PBE predicts that MgTi2B2O2 [R-3m, rhombohedral] has a mass density of 4.45 g/cm³, an energy relative to the most stable decomposition products of 31 meV atom⁻¹, an energy of cohesion of 6.31 eV atom⁻¹ and a D(EF) of 0.25 per eV per atom.
HSE06+D3 gives K4NbS2F3 [R3m] a net magnetization of 0.00 Bohr magnetons per atom.
r2SCAN predicts that ordered K0.5Li0.5VO3 [Fdd2, orthorhombic] has a V/N of 18.7 Å^3/atom.
r2SCAN+rVV10 predicts that LaRhSi [P4/nmm, tetragonal] has a net magnetization of 0.05 Bohr magnetons per atom.
HSE06 predicts that ordered BaCd0.5Zn0.5OS [I-4m2, tetragonal] has a calculated minimum direct band gap of 2.71 eV.
r2SCAN gives NaTe [P6_3/mmc, hexagonal] a V/N of 32.3 Å^3/atom.
r2SCAN gives Rb6(As2O7)(ClO4)2 [R-3m, rhombohedral] an ε_elec from r2SCAN of 2.30.
HSEsol predicts that K2LiLuP2 [Ibam, orthorhombic] has a net magnetization of 0.00 Bohr magnetons per atom.
r2SCAN gives Nd3Tm3AuBi2 [P-62m, hexagonal] a heat of formation of -0.80 eV atom⁻¹.
DD-r2SCANH gives Be2B2O5 [P2_1, monoclinic] a calculated band gap Eg of 12.24 eV.
r2SCAN+rVV10 predicts that K2ZnI4 [P2_1, monoclinic] has a V/N of 39.8 Å^3/atom.
r2SCAN+U gives AgFe3O6 [C2/m, monoclinic] a heat of formation of -1.16 eV atom⁻¹.
PBE predicts that LiZnGe [P-6m2, hexagonal] has a mass density of 4.83 g/cm³, an energy relative to the most stable decomposition products of -10 meV atom⁻¹, an energy of cohesion of 2.40 eV atom⁻¹ and a D(EF) of 0.17 per eV per atom.
DD-r2SCANH with spin-orbit coupling gives LuSeF [P63/mmc] a DD-r²SCANH direct–fundamental gap difference Eg,dir − Eg of 1.04 eV.
r2SCAN+D4 predicts that BiHgO2I [P2_1/m, monoclinic] has a mass density of 8.02 g/cm³ and an energy relative to the most stable decomposition products of 21 meV atom⁻¹.
r2SCAN predicts that cubic SrF2 [Fm-3m] has a bulk modulus of 74 GPa. When it is measured, the bulk modulus is 71.4 GPa (adiabatic).